First-principles data

Calculations on KLaO2 in R-3m (+3.6% biaxial strain in the (10-10) plane) with PBEsol+D3(BJ) yield a mean electron mass of 0.81 m_e.

With LDA, we obtain for Cd7S5Se2 in I-4m2 (strained +3.38% in shear between [001] and [110]) a mean electron mass of 0.07 m_e.

With r2SCAN, we obtain for LiNO3 in R-3c a mean electron mass of 4.43 m_e.

With rev-vdW-DF2, we obtain for ordered WSe1.5Te0.5 in P3m1 a mean electron mass of 0.48 m_e.